Relaxed structures from a DFT study of Se on Si's site at the 90° Shockley partial in Si (Fd-3m)

They can include metastable forms and reference structures, such as a clean host or a free molecule. Learned potentials proposed many of the starting structures, and made any amorphous part.

The defect in the dipole's cell (SeSi575, charge +2), relaxed in r2SCAN:
576
Lattice="18.8433 -18.9121 -0.0004 21.0148 18.9121 -0.0003 0 0 15.3992" pbc="T T T"
Si 23.081 -12.991 0.047
Si 18.672 -12.2 0.043
Si 25.254 -12.158 0.038
Si 11.931 -9.842 0.035
Si 18.636 -9.841 0
Si 14.17 -9.044 0.002
Si 9.705 -5.784 0.05
Si 30.724 5.809 0.043
Si 26.256 9.06 0.007
Si 21.784 9.854 0
Si 28.494 9.862 0.036
Si 15.176 12.164 0.033
Si 21.755 12.214 0.041
Si 17.347 12.999 0.042
Si 21.006 -16.15 0.105
Si 16.558 -15.346 0.094
Si 16.456 -12.986 0.051
Si 7.474 -6.651 0.056
Si 9.694 -3.368 0.071
Si 31.84 -2.941 0.098
Si 5.067 -2.746 0.112
Si 35.361 2.76 0.105
Si 8.644 2.898 0.13
Si 30.745 3.393 0.059
Si 4.339 3.569 0.104
Si 32.955 6.672 0.051
Si 23.969 13.001 0.052
Si 17.25 15.35 0.094
Si 23.872 15.36 0.096
Si 19.424 16.162 0.103
Si 37.947 -0.394 0.194
Si 2.48 0.405 0.196
Si 35.687 0.404 0.249
Si 4.737 -0.391 0.264
Si 31.491 -0.646 0.411
Si 9.087 0.62 0.535
Si 29.236 -0.834 1.063
Si 11.357 0.63 1.425
Si 15.739 -0.394 1.69
Si 24.668 0.425 1.689
Si 26.371 -5.924 1.847
Si 26.427 -3.577 1.797
Si 13.146 -3.471 1.825
Si 19.891 -3.544 1.828
Si 28.666 -2.957 1.81
Si 15.446 -2.739 1.819
Si 22.129 -2.74 1.815
Si 22.401 -0.391 1.768
Si 18 0.397 1.754
Si 18.279 2.746 1.816
Si 24.957 2.766 1.831
Si 11.773 2.911 1.784
Si 27.256 3.487 1.814
Si 13.987 3.597 1.802
Si 20.514 3.555 1.828
Si 14.051 5.935 1.842
Si 15.292 -9.836 1.932
Si 21.946 -9.842 1.919
Si 28.519 -9.799 1.865
Si 17.525 -9.054 1.92
Si 24.143 -9.037 1.909
Si 30.741 -6.788 1.857
Si 17.554 -6.692 1.877
Si 24.161 -6.691 1.867
Si 13.084 -5.852 1.881
Si 19.788 -5.903 1.868
Si 20.626 5.914 1.869
Si 27.342 5.877 1.89
Si 16.257 6.702 1.865
Si 22.857 6.707 1.878
Si 9.684 6.796 1.861
Si 16.282 9.045 1.906
Si 22.896 9.07 1.92
Si 11.901 9.806 1.862
Si 18.477 9.853 1.917
Si 25.128 9.852 1.933
Si 17.695 -16.14 2.027
Si 19.893 -15.347 2.022
Si 13.092 -13.012 1.982
Si 19.786 -12.991 1.974
Si 15.32 -12.207 1.97
Si 21.984 -12.197 1.965
Si 10.815 -9.021 1.961
Si 10.826 -6.616 1.963
Si 32.923 -5.995 1.967
Si 6.318 -5.883 1.985
Si 32.877 -3.666 2.044
Si 6.245 -3.511 2.024
Si 35 -2.764 2.033
Si 8.465 -2.646 2.032
Si 31.962 2.666 2.014
Si 5.436 2.769 2.04
Si 34.188 3.529 2.02
Si 7.565 3.66 2.042
Si 7.505 5.992 1.969
Si 29.6 6.636 1.958
Si 29.61 9.042 1.962
Si 18.445 12.207 1.962
Si 25.107 12.223 1.971
Si 20.641 13.004 1.972
Si 20.538 15.359 2.02
Si 22.734 16.154 2.028
Si 1.41 -0.399 2.114
Si 39.016 0.412 2.111
Si 34.62 -0.421 2.198
Si 5.803 0.423 2.213
Si 32.328 0.327 2.349
Si 8.084 -0.309 2.395
Si 12.371 -0.303 3.419
Se 27.92 0.342 3.453
Si 14.665 0.407 3.591
Si 23.17 -3.546 3.749
Si 18.807 -2.751 3.749
Si 25.407 -2.788 3.735
Si 12.023 -2.644 3.742
Si 19.069 -0.4 3.686
Si 25.54 -0.436 3.662
Si 21.322 0.416 3.692
Si 14.993 2.75 3.719
Si 17.215 3.541 3.744
Si 10.771 3.758 3.735
Si 18.634 -9.843 3.85
Si 25.223 -9.826 3.838
Si 20.849 -9.053 3.839
Si 27.42 -9.054 3.792
Si 14.194 -6.666 3.81
Si 20.873 -6.696 3.798
Si 27.423 -6.733 3.775
Si 29.645 -6.073 3.777
Si 16.449 -5.902 3.797
Si 23.089 -5.902 3.79
Si 29.681 -3.768 3.758
Si 16.545 -3.539 3.751
Si 21.595 2.765 3.752
Si 28.381 2.799 3.783
Si 23.852 3.563 3.759
Si 17.321 5.896 3.786
Si 23.963 5.924 3.801
Si 10.777 6.063 3.773
Si 12.996 6.74 3.771
Si 19.534 6.702 3.798
Si 26.218 6.685 3.815
Si 13.002 9.06 3.79
Si 19.57 9.06 3.838
Si 15.2 9.828 3.836
Si 16.557 -15.347 3.944
Si 16.455 -12.988 3.901
Si 23.081 -12.992 3.896
Si 18.67 -12.202 3.892
Si 25.254 -12.16 3.888
Si 11.926 -9.846 3.886
Si 14.167 -9.049 3.852
Si 7.475 -6.65 3.905
Si 9.705 -5.784 3.9
Si 9.695 -3.368 3.92
Si 30.756 3.376 3.926
Si 30.709 5.809 3.9
Si 32.952 6.663 3.904
Si 26.254 9.066 3.854
Si 21.784 9.854 3.85
Si 28.494 9.863 3.886
Si 15.176 12.161 3.886
Si 21.755 12.214 3.891
Si 17.346 12.998 3.892
Si 23.97 13.001 3.901
Si 17.253 15.35 3.95
Si 23.872 15.36 3.945
Si 21.006 -16.151 3.955
Si 31.792 -2.882 3.974
Si 5.067 -2.746 3.961
Si 37.942 -0.394 4.037
Si 2.48 0.404 4.046
Si 35.359 2.759 3.958
Si 8.645 2.898 3.98
Si 4.339 3.568 3.954
Si 19.425 16.162 3.952
Si 4.737 -0.391 4.114
Si 35.681 0.403 4.099
Si 31.315 -0.599 4.336
Si 9.089 0.62 4.385
Si 29.076 -0.6 5.321
Si 11.358 0.63 5.274
Si 15.738 -0.394 5.542
Si 28.623 -2.899 5.619
Si 22.365 -0.391 5.621
Si 17.999 0.397 5.606
Si 24.611 0.435 5.62
Si 11.774 2.911 5.635
Si 28.519 -9.799 5.715
Si 30.744 -6.795 5.712
Si 17.553 -6.692 5.727
Si 24.157 -6.699 5.72
Si 13.084 -5.851 5.731
Si 19.786 -5.904 5.72
Si 26.366 -5.939 5.697
Si 26.417 -3.601 5.674
Si 13.146 -3.471 5.675
Si 19.887 -3.546 5.68
Si 15.446 -2.74 5.67
Si 22.123 -2.741 5.676
Si 18.279 2.745 5.666
Si 24.945 2.776 5.684
Si 27.242 3.514 5.732
Si 13.988 3.597 5.652
Si 20.512 3.556 5.682
Si 14.051 5.935 5.692
Si 20.626 5.914 5.719
Si 27.334 5.896 5.74
Si 16.257 6.702 5.716
Si 22.857 6.708 5.732
Si 9.684 6.796 5.71
Si 11.904 9.801 5.715
Si 13.091 -13.012 5.836
Si 19.784 -12.993 5.823
Si 15.319 -12.207 5.82
Si 21.982 -12.2 5.815
Si 15.292 -9.836 5.782
Si 21.943 -9.846 5.77
Si 17.524 -9.055 5.77
Si 10.815 -9.02 5.812
Si 24.14 -9.043 5.759
Si 10.826 -6.615 5.813
Si 32.92 -5.985 5.811
Si 6.319 -5.883 5.835
Si 7.505 5.991 5.819
Si 29.597 6.639 5.819
Si 16.283 9.045 5.756
Si 29.61 9.044 5.812
Si 22.896 9.07 5.77
Si 18.477 9.853 5.768
Si 25.128 9.852 5.784
Si 18.445 12.207 5.812
Si 25.107 12.223 5.82
Si 20.641 13.004 5.822
Si 17.694 -16.141 5.876
Si 19.892 -15.348 5.871
Si 32.87 -3.653 5.887
Si 6.246 -3.511 5.873
Si 34.997 -2.763 5.882
Si 8.466 -2.646 5.881
Si 31.965 2.661 5.892
Si 5.437 2.769 5.889
Si 34.187 3.529 5.871
Si 7.565 3.66 5.892
Si 20.538 15.359 5.87
Si 22.734 16.153 5.878
Si 1.408 -0.399 5.962
Si 34.611 -0.42 6.043
Si 39.012 0.411 5.957
Si 5.805 0.423 6.061
Si 8.085 -0.309 6.244
Si 32.323 0.318 6.213
Si 12.371 -0.302 7.27
Si 28.016 0.344 7.291
Si 14.664 0.408 7.443
Si 19.066 -0.4 7.542
Si 25.735 -0.402 7.471
Si 27.421 -9.054 7.643
Si 20.878 -6.693 7.649
Si 27.425 -6.734 7.626
Si 29.64 -6.046 7.613
Si 16.449 -5.901 7.648
Si 23.093 -5.892 7.64
Si 29.653 -3.736 7.575
Si 16.546 -3.539 7.602
Si 23.19 -3.536 7.602
Si 18.807 -2.751 7.602
Si 25.41 -2.743 7.584
Si 12.023 -2.644 7.592
Si 21.315 0.416 7.556
Si 28.402 2.675 7.617
Si 14.993 2.751 7.57
Si 21.596 2.766 7.605
Si 17.216 3.539 7.595
Si 23.854 3.564 7.621
Si 10.771 3.758 7.585
Si 17.322 5.894 7.635
Si 10.777 6.063 7.623
Si 12.996 6.738 7.622
Si 19.535 6.701 7.649
Si 13.003 9.057 7.642
Si 23.081 -12.992 7.746
Si 18.671 -12.201 7.742
Si 25.254 -12.16 7.738
Si 11.93 -9.842 7.736
Si 18.635 -9.842 7.699
Si 25.224 -9.826 7.689
Si 20.85 -9.051 7.689
Si 14.169 -9.045 7.703
Si 14.195 -6.664 7.661
Si 23.963 5.924 7.654
Si 26.216 6.69 7.674
Si 19.571 9.059 7.688
Si 26.254 9.069 7.706
Si 15.199 9.833 7.684
Si 21.785 9.854 7.701
Si 28.494 9.864 7.738
Si 15.173 12.167 7.731
Si 21.756 12.213 7.741
Si 17.345 13 7.742
Si 21.006 -16.151 7.804
Si 16.557 -15.346 7.793
Si 16.455 -12.987 7.75
Si 7.475 -6.649 7.755
Si 9.705 -5.783 7.75
Si 9.694 -3.368 7.77
Si 31.784 -2.888 7.819
Si 5.069 -2.746 7.81
Si 35.361 2.759 7.808
Si 8.645 2.898 7.83
Si 30.732 3.394 7.774
Si 4.339 3.568 7.803
Si 30.721 5.808 7.753
Si 32.952 6.672 7.755
Si 23.971 13 7.751
Si 17.25 15.352 7.798
Si 23.874 15.36 7.794
Si 19.424 16.163 7.801
Si 37.941 -0.394 7.886
Si 2.482 0.405 7.891
Si 35.679 0.402 7.944
Si 4.739 -0.391 7.961
Si 31.333 -0.612 8.211
Si 9.088 0.62 8.235
Si 29.068 -0.621 9.112
Si 11.357 0.629 9.125
Si 15.737 -0.394 9.394
Si 24.666 0.415 9.416
Si 26.366 -5.928 9.544
Si 26.43 -3.591 9.508
Si 13.146 -3.471 9.525
Si 19.894 -3.542 9.53
Si 28.642 -2.899 9.474
Si 15.446 -2.739 9.521
Si 22.13 -2.735 9.522
Si 22.406 -0.387 9.463
Si 17.998 0.398 9.461
Si 18.28 2.746 9.518
Si 24.968 2.758 9.53
Si 11.773 2.911 9.485
Si 27.265 3.498 9.543
Si 13.987 3.598 9.504
Si 20.514 3.555 9.534
Si 14.05 5.936 9.544
Si 15.294 -9.834 9.632
Si 21.944 -9.845 9.619
Si 28.519 -9.8 9.565
Si 17.526 -9.053 9.619
Si 24.14 -9.04 9.608
Si 30.738 -6.783 9.551
Si 17.556 -6.69 9.577
Si 24.161 -6.697 9.568
Si 13.084 -5.851 9.581
Si 19.789 -5.901 9.569
Si 20.626 5.913 9.57
Si 27.338 5.876 9.588
Si 16.257 6.701 9.564
Si 22.857 6.708 9.584
Si 9.684 6.796 9.56
Si 16.283 9.043 9.602
Si 22.896 9.07 9.622
Si 11.901 9.811 9.559
Si 18.478 9.852 9.617
Si 25.128 9.852 9.637
Si 17.697 -16.14 9.724
Si 19.893 -15.347 9.72
Si 13.094 -13.009 9.684
Si 19.785 -12.992 9.673
Si 15.321 -12.204 9.67
Si 21.983 -12.198 9.665
Si 10.815 -9.019 9.662
Si 10.826 -6.615 9.663
Si 32.92 -5.987 9.66
Si 6.318 -5.883 9.686
Si 32.867 -3.656 9.729
Si 6.245 -3.51 9.724
Si 34.994 -2.76 9.729
Si 8.465 -2.646 9.732
Si 31.965 2.667 9.728
Si 5.436 2.769 9.739
Si 34.186 3.532 9.718
Si 7.564 3.66 9.742
Si 7.505 5.991 9.669
Si 29.596 6.639 9.665
Si 29.61 9.043 9.663
Si 18.446 12.206 9.659
Si 25.107 12.223 9.672
Si 20.642 13.003 9.67
Si 20.542 15.359 9.716
Si 22.737 16.153 9.725
Si 1.414 -0.399 9.808
Si 39.022 0.413 9.799
Si 34.626 -0.414 9.896
Si 5.802 0.422 9.912
Si 8.083 -0.309 10.094
Si 32.347 0.328 10.063
Si 12.371 -0.302 11.121
Si 28.045 0.329 11.104
Si 25.757 -0.397 11.304
Si 14.664 0.408 11.294
Si 29.657 -3.751 11.418
Si 23.2 -3.532 11.447
Si 25.422 -2.739 11.422
Si 12.023 -2.644 11.442
Si 19.079 -0.4 11.389
Si 21.335 0.412 11.394
Si 28.405 2.665 11.447
Si 14.993 2.751 11.42
Si 17.215 3.541 11.446
Si 10.77 3.759 11.436
Si 18.637 -9.839 11.549
Si 25.223 -9.826 11.537
Si 27.42 -9.052 11.491
Si 20.852 -9.048 11.539
Si 14.197 -6.663 11.51
Si 20.881 -6.69 11.497
Si 27.424 -6.732 11.471
Si 29.642 -6.055 11.466
Si 16.451 -5.9 11.497
Si 23.096 -5.888 11.487
Si 16.549 -3.537 11.452
Si 18.81 -2.75 11.45
Si 21.604 2.763 11.453
Si 23.864 3.555 11.459
Si 17.321 5.897 11.486
Si 23.968 5.917 11.502
Si 10.777 6.064 11.473
Si 12.994 6.745 11.472
Si 19.535 6.702 11.499
Si 26.222 6.681 11.517
Si 12.999 9.067 11.489
Si 19.571 9.059 11.538
Si 15.201 9.826 11.53
Si 16.561 -15.342 11.642
Si 16.459 -12.984 11.599
Si 23.08 -12.992 11.596
Si 18.673 -12.199 11.592
Si 25.253 -12.16 11.587
Si 11.931 -9.841 11.585
Si 14.17 -9.043 11.552
Si 7.475 -6.65 11.605
Si 9.705 -5.783 11.6
Si 9.694 -3.368 11.62
Si 30.733 3.393 11.613
Si 30.722 5.808 11.598
Si 32.953 6.673 11.602
Si 26.256 9.062 11.557
Si 21.784 9.854 11.551
Si 28.494 9.864 11.586
Si 15.179 12.156 11.572
Si 21.755 12.214 11.592
Si 17.348 12.998 11.588
Si 23.97 13 11.602
Si 17.258 15.349 11.637
Si 23.872 15.36 11.646
Si 19.43 16.162 11.646
Si 21.005 -16.151 11.654
Si 31.786 -2.895 11.664
Si 5.067 -2.746 11.662
Si 37.963 -0.392 11.729
Si 2.477 0.404 11.744
Si 35.366 2.765 11.652
Si 8.644 2.898 11.68
Si 4.338 3.568 11.654
Si 4.735 -0.391 11.813
Si 35.716 0.411 11.779
Si 31.347 -0.615 12.045
Si 9.087 0.62 12.085
Si 29.081 -0.623 12.942
Si 11.356 0.63 12.975
Si 15.742 -0.394 13.243
Si 28.648 -2.897 13.313
Si 22.415 -0.387 13.31
Si 18.005 0.397 13.307
Si 24.677 0.411 13.251
Si 11.773 2.911 13.334
Si 28.518 -9.797 13.414
Si 30.74 -6.779 13.405
Si 17.558 -6.689 13.427
Si 24.161 -6.695 13.415
Si 13.084 -5.851 13.431
Si 19.791 -5.9 13.418
Si 26.367 -5.928 13.39
Si 26.435 -3.59 13.35
Si 13.146 -3.471 13.375
Si 19.897 -3.541 13.378
Si 15.447 -2.739 13.37
Si 22.134 -2.735 13.367
Si 18.282 2.745 13.367
Si 24.972 2.755 13.376
Si 27.272 3.486 13.379
Si 13.986 3.599 13.352
Si 20.517 3.553 13.38
Si 14.05 5.937 13.391
Si 20.628 5.912 13.419
Si 27.342 5.868 13.436
Si 16.256 6.703 13.415
Si 22.86 6.705 13.43
Si 9.683 6.798 13.41
Si 11.899 9.813 13.416
Si 13.098 -13.006 13.531
Si 19.785 -12.992 13.523
Si 15.324 -12.202 13.519
Si 21.983 -12.198 13.515
Si 15.295 -9.833 13.481
Si 21.945 -9.844 13.468
Si 17.527 -9.051 13.469
Si 10.815 -9.019 13.511
Si 24.141 -9.039 13.457
Si 10.827 -6.615 13.512
Si 32.931 -6.004 13.502
Si 6.318 -5.883 13.535
Si 7.505 5.993 13.519
Si 29.598 6.638 13.509
Si 16.282 9.046 13.455
Si 29.611 9.042 13.511
Si 22.897 9.067 13.471
Si 25.129 9.849 13.485
Si 18.477 9.854 13.467
Si 18.444 12.207 13.51
Si 25.107 12.221 13.522
Si 20.64 13.005 13.521
Si 17.695 -16.14 13.576
Si 19.892 -15.347 13.571
Si 32.895 -3.679 13.552
Si 6.245 -3.511 13.574
Si 35.01 -2.763 13.569
Si 8.465 -2.646 13.581
Si 31.973 2.675 13.564
Si 5.436 2.77 13.589
Si 34.193 3.536 13.566
Si 7.564 3.661 13.592
Si 20.537 15.36 13.568
Si 22.733 16.154 13.578
Si 1.409 -0.399 13.665
Si 34.667 -0.412 13.72
Si 39.014 0.412 13.659
Si 5.802 0.423 13.762
Si 8.083 -0.309 13.944
Si 32.41 0.341 13.851
Si 28.025 0.345 14.923
Si 12.37 -0.303 14.969
Si 14.664 0.408 15.14
Si 19.081 -0.4 15.239
Si 25.747 -0.406 15.155
Si 21.339 0.412 15.239
Si 27.421 -9.051 15.343
Si 20.88 -6.692 15.347
Si 27.42 -6.728 15.321
Si 29.639 -6.053 15.324
Si 16.451 -5.9 15.346
Si 23.096 -5.89 15.336
Si 29.681 -3.734 15.255
Si 16.548 -3.538 15.301
Si 23.196 -3.535 15.295
Si 18.81 -2.75 15.298
Si 25.419 -2.745 15.263
Si 12.023 -2.644 15.292
Si 28.42 2.672 15.298
Si 14.993 2.751 15.268
Si 21.603 2.763 15.302
Si 17.215 3.541 15.293
Si 23.862 3.555 15.3
Si 10.77 3.758 15.285
Si 17.321 5.896 15.335
Si 10.777 6.063 15.323
Si 12.995 6.74 15.321
Si 19.535 6.702 15.347
Si 13.001 9.061 15.339
Si 25.224 -9.824 15.387
Si 20.852 -9.05 15.388
Si 14.196 -6.664 15.36
Si 23.967 5.917 15.351
Si 26.222 6.677 15.363
Si 19.57 9.06 15.387
Si 15.199 9.831 15.385
